DFT results

* zinc-blende InP (F-43m), Se on P's site next to Se on P's site: HSE06 binding energy (positive if they attract) (Fermi level at the valence band's top) -0.28 eV, binding energy (positive if they attract) (Fermi level at mid-gap) -0.28 eV, binding energy (positive if they attract) (Fermi level at the conduction band's bottom) -0.28 eV, binding energy (positive if they attract) (between neutral defects) -0.28 eV
* Zr3Cu4Si2 (P-62m, no. 189), (11-21) surface, outermost layer 2 Cu, subsurface Zr: r2SCAN work function 4.1 eV